RhPtPdSn in Pmmm, neutral Pt-on-Sn antisite, 32-atom cell by DFT (r2SCAN) → avg. 1NN radial relaxation around the defect (+ outward, − inward) -0.019 angstrom, maximum host-atom displacement 0.048 angstrom
Hf$_{4}$ZrSe$_{5}$Te$_{5}$ in P3m1, neutral vacant Se site (VSe) (site 3 of 5), 45-atom cell by r²SCAN+D3(BJ) → avg. 1NN radial relaxation around the defect (+ outward, − inward) 0.327 angstrom, maximum host-atom displacement 0.340 angstrom
HfTiZn$_{2}$ in Fm$\bar{3}$m, neutral vacant Hf site (VHf), 32-atom cell by DFT (r2SCAN) → avg. 1NN radial relaxation around the defect (+ outward, − inward) -0.274 angstrom, maximum host-atom displacement 0.274 angstrom
WPdNi$_{2}$Ge$_{2}$ in P4mm, neutral Ge on the Pd site (GePd), 24-atom cell by DFT (r2SCAN) → avg. 1NN radial relaxation around the defect (+ outward, − inward) -0.023 angstrom, maximum host-atom displacement 0.569 angstrom
Y$_{2}$ZrO$_{5}$ in C2/c, neutral vacant Zr site (VZr), 32-atom cell by DFT (r2SCAN) (remark: doubtful: the cell, or its vacuum, may be too small for this result) → avg. 1NN radial relaxation around the defect (+ outward, − inward) 0.214 angstrom, maximum host-atom displacement 1.101 angstrom
SrCo$_{2}$Ga$_{5}$ in Immm, neutral vacant Ga site (VGa) (8-fold site), 32-atom cell by DFT-PBEsol → avg. 1NN radial relaxation around the defect (+ outward, − inward) -0.042 angstrom, maximum host-atom displacement 0.151 angstrom
Rb2Cd5As4 in Cmcm, neutral As vacancy (site 2 of 2), 44-atom cell by DFT (r2SCAN) → avg. 1NN radial relaxation around the defect (+ outward, − inward) -0.292 angstrom, maximum host-atom displacement 1.039 angstrom
WTiC$_{2}$ in Pmm2, neutral Ti on the W site (TiW), 32-atom cell by DFT (r2SCAN) → avg. 1NN radial relaxation around the defect (+ outward, − inward) 0.040 angstrom, maximum host-atom displacement 0.073 angstrom
CsMg$_{2}$Zn$_{2}$As$_{3}$ in P$\bar{4}$m2, neutral vacant As site (VAs) (4-fold site), 32-atom cell by DFT (r2SCAN) → avg. 1NN radial relaxation around the defect (+ outward, − inward) -0.152 angstrom, maximum host-atom displacement 0.253 angstrom
Y$_{4}$PtGa$_{3}$ in P1, neutral Ga on the Y site (GaY) (next to 3 Ga and 4 Pt), 32-atom cell by DFT (r2SCAN) → avg. 1NN radial relaxation around the defect (+ outward, − inward) 0.008 angstrom, maximum host-atom displacement 0.243 angstrom
Pb$_{5}$Sn$_{2}$Se$_{7}$ in P$\bar{1}$, neutral Pb on the Se site (PbSe) (next to 4 Pb and 2 Sn), 28-atom cell by DFT-PBEsol → avg. 1NN radial relaxation around the defect (+ outward, − inward) 0.059 angstrom, maximum host-atom displacement 0.082 angstrom
La$_{2}$Ni$_{2}$Zn in Immm, neutral vacant Zn site (VZn), 30-atom cell by DFT (r2SCAN) → avg. 1NN radial relaxation around the defect (+ outward, − inward) 0.387 angstrom, maximum host-atom displacement 0.434 angstrom